Computed values

The oxygen vacancy next to an indium atom occupying a hafnium lattice site in monoclinic HfO2 (oxygen site having 3 hafnium neighbours, mean distance 2.08 Å, excess of spin-up over spin-down worth 0 μB at charge -1 and 1 μB at charge -2) was studied in HISS (remark: such values missed their lab check), where its Franck–Condon energy EFC in final charge state -1, from the ground-state geometry of initial charge state -2 equals 0.95 eV, its dimensionless Huang–Rhys coupling constant S for the defect relaxing in charge state -1 from its charge -2 geometry equals 24, its effective phonon energy ħΩ in charge state -1, along the -1/-2 configuration coordinate equals 32 meV, its Franck–Condon energy EFC in final charge state -2, from the ground-state geometry of initial charge state -1 equals 0.85 eV, its dimensionless Huang–Rhys coupling constant S for the defect relaxing in charge state -2 from its charge -1 geometry equals 22 and its effective phonon energy ħΩ in charge state -2, along the -1/-2 configuration coordinate equals 31 meV.